Formula	Space group	Case	Method	Remark	Result
monoclinic CuNiCo2	P21/m, monoclinic	under uniaxial strain of -1.5% in the [100] direction	PBEsol+DMFT	-	largest lasting magnetic moment of any d shell in the paramagnetic regime 0.953 μB; max. instantaneous d moment 1.624 μB; quasiparticle mass enhancement 2.365
orthorhombic PdK2O2	Immm, orthorhombic	-	PBEsol+DMFT	-	largest lasting magnetic moment of any d shell in the paramagnetic regime 0.024 μB; max. instantaneous d moment 0.830 μB
Ti2W7	P-3m1	+1.2% uniaxial strain along [1-100]	PBEsol+DMFT	-	largest lasting magnetic moment of any d shell in the paramagnetic regime 0.095 μB; max. instantaneous d moment 1.587 μB; quasiparticle mass enhancement 1.040
MoMn3Te4	P-43m	-	PBEsol+DMFT	-	largest lasting magnetic moment of any d shell in the paramagnetic regime 3.512 μB; max. instantaneous d moment 3.659 μB
hexagonal Mn2Ge	P63/mmc, hexagonal	under uniaxial strain of -1% in the [0001] direction	PBEsol+DMFT	-	largest lasting magnetic moment of any d shell in the paramagnetic regime 2.632 μB; max. instantaneous d moment 3.016 μB
rhombohedral PbIrFeMo	R3m, rhombohedral	at the lattice parameters of MoFeIrGe	PBEsol+DMFT	-	largest lasting magnetic moment of any d shell in the paramagnetic regime 1.900 μB; max. instantaneous d moment 2.352 μB; quasiparticle mass enhancement 3.146
Ni	Pm-3n	-	PBEsol+DMFT	-	largest lasting magnetic moment of any d shell in the paramagnetic regime 0.382 μB; max. instantaneous d moment 1.041 μB; quasiparticle mass enhancement 2.522
monoclinic FeRuP2	P21/m, monoclinic	-	PBEsol+DMFT	-	largest lasting magnetic moment of any d shell in the paramagnetic regime 0.289 μB; max. instantaneous d moment 1.643 μB; quasiparticle mass enhancement 1.405
rhombohedral Pt2PdSb2	R-3m, rhombohedral	under uniaxial strain of -1% in the [11-20] direction	PBEsol+DMFT	-	largest lasting magnetic moment of any d shell in the paramagnetic regime 0.021 μB; max. instantaneous d moment 0.710 μB; quasiparticle mass enhancement 1.007
tetragonal MnZrGe	I4/mmm, tetragonal	+2.25% strain along the [001] axis, no transverse cell relaxation	PBEsol+DMFT	-	largest lasting magnetic moment of any d shell in the paramagnetic regime 2.241 μB; max. instantaneous d moment 2.834 μB
rhombohedral Ni6Fe	R-3m, rhombohedral	-	PBEsol+DMFT	-	largest lasting magnetic moment of any d shell in the paramagnetic regime 2.002 μB; max. instantaneous d moment 2.479 μB
tetragonal MnWCaP2	I-4m2, tetragonal	-	PBEsol+DMFT	-	largest lasting magnetic moment of any d shell in the paramagnetic regime 2.213 μB; max. instantaneous d moment 2.704 μB
CsVCl3	P63/mmc	-	PBEsol+DMFT	-	largest lasting magnetic moment of any d shell in the paramagnetic regime 2.902 μB; max. instantaneous d moment 2.999 μB
trigonal Cu2Pt2Co	P-3m1, trigonal	under uniaxial strain of -2.4% in the [0001] direction	PBEsol+DMFT	-	largest lasting magnetic moment of any d shell in the paramagnetic regime 1.433 μB; max. instantaneous d moment 1.807 μB; quasiparticle mass enhancement 3.194
cubic PbCo2Mn	Fm-3m, cubic	-	PBEsol+DMFT	-	largest lasting magnetic moment of any d shell in the paramagnetic regime 3.669 μB; max. instantaneous d moment 3.797 μB
CuNi3Au3In3	P3m1	-	PBEsol+DMFT	-	largest lasting magnetic moment of any d shell in the paramagnetic regime 0.153 μB; max. instantaneous d moment 0.981 μB; quasiparticle mass enhancement 1.364
rhombohedral niobium diboride	R-3m, rhombohedral	at the lattice parameters of MoB2	PBEsol+DMFT	-	largest lasting magnetic moment of any d shell in the paramagnetic regime 0.057 μB; max. instantaneous d moment 1.675 μB; quasiparticle mass enhancement 1.055
cubic RuRb3H6	Fm-3m, cubic	pressure: 3 GPa	PBEsol+DMFT	-	largest lasting magnetic moment of any d shell in the paramagnetic regime 1.048 μB; max. instantaneous d moment 1.476 μB
trigonal MnCaTeSO8	P3m1, trigonal	at the lattice parameters of CaMgTeSO8	PBEsol+DMFT	-	largest lasting magnetic moment of any d shell in the paramagnetic regime 4.800 μB; max. instantaneous d moment 4.821 μB
rhombohedral CoRu6	R-3m, rhombohedral	pressure: 1.5 GPa	PBEsol+DMFT	-	largest lasting magnetic moment of any d shell in the paramagnetic regime 0.516 μB; max. instantaneous d moment 1.622 μB; quasiparticle mass enhancement 1.387
tetragonal CdNi2Pd	P4/mmm, tetragonal	-	PBEsol+DMFT	-	largest lasting magnetic moment of any d shell in the paramagnetic regime 0.478 μB; max. instantaneous d moment 0.996 μB; quasiparticle mass enhancement 3.132
cubic chromium diarsenide	Pa-3, cubic	-	PBEsol+DMFT	-	largest lasting magnetic moment of any d shell in the paramagnetic regime 3.233 μB; max. instantaneous d moment 3.470 μB
monoclinic FeS2I	C2/m, monoclinic	(001) in-plane biaxial strain of +1.5%	PBEsol+DMFT	-	largest lasting magnetic moment of any d shell in the paramagnetic regime 0.598 μB; max. instantaneous d moment 1.675 μB; quasiparticle mass enhancement 1.589
orthorhombic FeMn	Cmmm, orthorhombic	-	PBEsol+DMFT	-	largest lasting magnetic moment of any d shell in the paramagnetic regime 0.755 μB; max. instantaneous d moment 2.190 μB; quasiparticle mass enhancement 1.932
Rh2CoPtAl4	R-3m	-1% biaxial strain in the (0001) plane	PBEsol+DMFT	-	largest lasting magnetic moment of any d shell in the paramagnetic regime 0.544 μB; max. instantaneous d moment 1.384 μB; quasiparticle mass enhancement 1.558
hexagonal VMo3S8	P-6m2, hexagonal	(0001) in-plane biaxial strain of -1.5%	PBEsol+DMFT	-	largest lasting magnetic moment of any d shell in the paramagnetic regime 0.430 μB; max. instantaneous d moment 1.803 μB; quasiparticle mass enhancement 1.380
tetragonal Nb2CrCN2	I4/mmm, tetragonal	-	PBEsol+DMFT	-	largest lasting magnetic moment of any d shell in the paramagnetic regime 1.409 μB; max. instantaneous d moment 2.244 μB
hexagonal MnCaPH	P63mc, hexagonal	at the lattice parameters of CaZnPH	PBEsol+DMFT	-	largest lasting magnetic moment of any d shell in the paramagnetic regime 3.637 μB; max. instantaneous d moment 3.769 μB
tetragonal CuAg2SrF8	I-4, tetragonal	-	PBEsol+DMFT	-	largest lasting magnetic moment of any d shell in the paramagnetic regime 0.981 μB; max. instantaneous d moment 0.993 μB
cubic Cd3V	Pm-3m, cubic	under uniaxial strain of -1% in the [110] direction	PBEsol+DMFT	not the ground state	largest lasting magnetic moment of any d shell in the paramagnetic regime 3.854 μB; max. instantaneous d moment 4.000 μB
tetragonal GaNi2Co	P4/mmm, tetragonal	-	PBEsol+DMFT	-	largest lasting magnetic moment of any d shell in the paramagnetic regime 0.871 μB; max. instantaneous d moment 1.569 μB; quasiparticle mass enhancement 2.211
BaSrAgCuO4	Pmmm	+2.4% shear strain between [100] and [001]	PBEsol+DMFT	-	largest lasting magnetic moment of any d shell in the paramagnetic regime 0.016 μB; max. instantaneous d moment 0.391 μB; quasiparticle mass enhancement 1.004